{"formula": "4H-SiC", "sg": "P63mc", "case": "B–O defect pair (B_Si–O_i), ground-state configuration in each charge state", "xc": "HSE06", "remark": "not checked against measurements", "change in formation energy at a hydrostatic volume change of -1.5% (charge 0) [meV]": 120, "change in formation energy at a hydrostatic volume change of +1.5% (charge 0) [meV]": -121, "change in formation energy at -2% biaxial strain in the (001) plane (charge 0) [meV]": 273, "change in formation energy at +2% biaxial strain in the (001) plane (charge 0) [meV]": -282, "change in formation energy at -1% strain under uniaxial stress along [100] in the most favourable orientation (charge 0) [meV]": -81, "change in formation energy at +1% strain under uniaxial stress along [100] in the most favourable orientation (charge 0) [meV]": -129}
{"formula": "wurtzite AlN", "sg": "P63mc", "case": "substitutional Si on the Al site (Si_Al), ground-state configuration in each charge state", "xc": "HSE06", "remark": "not checked against measurements", "change in formation energy at a hydrostatic volume change of -1.5% (charge +1, Fermi level at the valence band top) [meV]": -67, "change in formation energy at a hydrostatic volume change of +1.5% (charge +1, Fermi level at the valence band top) [meV]": 66, "change in formation energy at -2% biaxial strain in the (001) plane (charge +1, Fermi level at the valence band top) [meV]": -325, "change in formation energy at +2% biaxial strain in the (001) plane (charge +1, Fermi level at the valence band top) [meV]": 332, "change in formation energy at -1% strain under uniaxial stress along [100] in the most favourable orientation (charge +1, Fermi level at the valence band top) [meV]": -62, "change in formation energy at +1% strain under uniaxial stress along [100] in the most favourable orientation (charge +1, Fermi level at the valence band top) [meV]": 62}
{"formula": "monoclinic HfO2", "sg": "P21/c", "case": "N on O's site next to interstitial Cu, in its lowest form at each charge", "xc": "HSE06", "remark": "not checked against measurements", "change in formation energy at a hydrostatic volume change of -1.5% (charge +2, Fermi level at the valence band top) [meV]": 132, "change in formation energy at a hydrostatic volume change of +1.5% (charge +2, Fermi level at the valence band top) [meV]": -160, "change in formation energy at -2% biaxial strain in the (001) plane (charge +2, Fermi level at the valence band top) [meV]": 299, "change in formation energy at +2% biaxial strain in the (001) plane (charge +2, Fermi level at the valence band top) [meV]": -346, "change in formation energy at -1% strain under uniaxial stress along [100] (charge +2, Fermi level at the valence band top) [meV]": 57, "change in formation energy at +1% strain under uniaxial stress along [100] (charge +2, Fermi level at the valence band top) [meV]": -64}
{"formula": "diamond cubic Si", "sg": "Fd-3m", "case": "interstitial Co, in its lowest form at each charge", "xc": "HSE06", "change in formation energy at a hydrostatic volume change of -1.5% (charge +1, Fermi level at the valence band top) [meV]": 42, "change in formation energy at a hydrostatic volume change of +1.5% (charge +1, Fermi level at the valence band top) [meV]": -40, "change in formation energy at -2% biaxial strain in the (001) plane (charge +1, Fermi level at the valence band top) [meV]": 167, "change in formation energy at +2% biaxial strain in the (001) plane (charge +1, Fermi level at the valence band top) [meV]": 102, "change in formation energy at -1% strain under uniaxial stress along [110] (charge +1, Fermi level at the valence band top) [meV]": 90, "change in formation energy at +1% strain under uniaxial stress along [110] (charge +1, Fermi level at the valence band top) [meV]": 24}